Simulation summary

NiGeF₆ [#148] by r²SCAN+U -> net moment 0.0 μB per atom
Ca6Al2O [C2/m] by r²SCAN+rVV10 -> density 2.17 g/cm³, energy above competing phases 51 meV/atom, cohesive energy 3.45 eV/atom, states at Fermi level 0.36 per eV per atom
Zn₂SiTe₄ [#121] by r²SCAN+rVV10 -> energy of formation -0.3 eV per atom
PtSr₈Si₂O₁₄ [#5] by hybrid DFT (HSE06) -> complexity factor of the electrons in HSE06 2.7, electron mass in HSE06, in the lightest direction 1.10 mₑ, least vertical distance from the electrons' band to the next, near its edge, in HSE06 0.65 eV, assured complexity factor of the electrons in HSE06 2.1, assured density-of-states mass of the electrons in HSE06 4.36 mₑ, least vertical distance from the electrons' band to the next, near its edge, in HSE06, up to 5 eV 0.65 eV
tantalum zinc boride (Ta₄ZnB) [#124], (102) facet by DFT (r2SCAN) -> surface energy 2.9 J/m²
GaAgTeSe [#24] by HSE06+D3 -> calculated band gap 1.4 eV
vanadium iridium boride (V₂IrB₂) [#58] by DFT (r2SCAN) -> volume 10 Å³ per atom
CeK₂Te₃O₁₂ [#166] by hybrid DFT (HSE06) -> calculated band gap 3.5 eV
thallium niobium oxide (Tl₄Nb₄O₁₃) [#51] by DFT (r2SCAN) -> shear modulus 78 GPa, Young's modulus 197 GPa
yttrium osmium boride (YOsB₄) [#55], (120) facet by r²SCAN+rVV10 -> work function 3.6 eV
yttrium gallium sulfide (Y₂GaS) [#141] by r²SCAN+rVV10 -> density 5.01 g/cm³, energy above competing phases 116 meV/atom, cohesive energy 5.15 eV/atom, states at Fermi level 0.54 per eV per atom
Ca5Pd2Sb [I4/mcm] by DFT (r2SCAN) -> bulk modulus 40 GPa